Sc6Te4S (C2/m) by DFT-PBEsol → D(E) averaged from about 0.4 eV below to about 0.4 eV above E$_{F}$ 0.563 states/eV per atom, isotropic shear modulus μ (Hill approximation) 28.50 GPa, Hill Young's modulus E$_{H}$ 73.59 GPa, frequency of the highest optical mode at Γ in the computed cell 408.0 cm^-1, Poisson's ratio ν$_{H}$ in the Hill approximation 0.291, v$_{L}$ (polycrystal) 4.359 km/s
Pt$_{2}$S$_{2}$Se$_{4}$Ti (P-3m1, no. 164), I incorporated on the Se sublattice (site 1 of 2), 1 in 16 by optB88-vdW → D(E) averaged from about 0.4 eV below to about 0.4 eV above E$_{F}$ 0.449 states/eV per atom